A Ni atom (bonded to 8 C) of intact adsorbed NiCp2 on bare Pnma-NiSi(010) (shortest cell edge along b) (surface concentration Γ = 0.89 nm⁻²) was studied in r2SCAN ΔSCF on r2SCAN+rVV10 geometries (remark: its lab check passed, but had no case like this; the thin slab distorts; the surface is metastable, as it has a lower form; partly dissociated, with a bond stretched by over 18%; a charge-transfer final state, so the main line may lie higher; less sure for a transition metal in a compound), where its Ni 2p3/2 binding energy shift relative to the substrate peak equals -0.48 eV and its core-hole screening contribution to the Ni 2p3/2 BE shift relative to the substrate signal equals 0.50 eV.